DFT results

We ran r²SCAN+rVV10 shifted to the HSE06 gap on CsRbYb2P2 [P4mm, no. 99] and found that its RI at 589 nm (polarization ⊥ c) is 3.32 and its n (E ∥ c, λ = 589 nm) is 3.12.
When CoGaAl2 [Cmcm] is calculated with r2SCAN, the Al 3p PDOS per atom integrated over occupied states is 2.2 and the mean energy of the filled aluminum 3p states measured from the Fermi level is -4.46 eV.
When CaZn2In [Fm-3m, no. 225] is calculated with r2SCAN, the calculated energy band gap is 0.0 eV.
We ran r2SCAN on HfSn(PO4)2 [C2/m, no. 12] and found that its Hf 5d PDOS per atom integrated over occupied states is 1.7, its barycentre of the filled part of the Hf 5d band referenced to the valence band edge E_v is -4.85 eV, its Sn 5s PDOS per atom integrated over occupied states is 1.9, its barycentre of the filled part of the Sn 5s band referenced to the valence band edge E_v is -3.34 eV, its Sn 5p PDOS per atom integrated over occupied states is 0.8 and its barycentre of the filled part of the Sn 5p band referenced to the valence band edge E_v is -4.01 eV.